DFT results

| crystal | case | functional | remark | ¹¹⁵In C_Q [MHz] |
|---|---|---|---|---|
| amorphous indium-gallium oxide (2:1 In:Ga) | In atom (bonded to 5 O; to 6 O without the defect; 2.58 Å from the defect) at an O vacancy holding one H (charge +1; as H on metal; the missing O was bonded to 2 In and 1 Ga; nearest metals Ga at 1.9 Å, In at 2.3 Å, In at 2.6 Å, In at 3.2 Å and In at 3.4 Å) | LAK on r2SCAN geometries | such values missed their lab check, which had only other elements; a learned potential made the glass; the sign means little, as η is near 1 | 194 |
| non-crystalline In–Ga–Zn oxide with [In]:[Ga]:[Zn] = 2:1:3 | In atom (bonded to 6 O; 3.75 Å from the defect) at an O vacancy holding one H (charge -1; as H on metal; the missing O was bonded to 2 In and 2 Zn; nearest metals In at 2.2 Å, In at 2.3 Å, Zn at 2.4 Å, Ga at 2.9 Å and Zn at 3.0 Å) | HSE06 on r2SCAN geometries | such values missed their lab check, which had only other elements; a learned potential made the glass; it may ionize in a larger cell; metals trap two of the electrons, and in HSE06 such forms are almost never as stable as charge +1; the sign means little, as η is near 1 | -222 |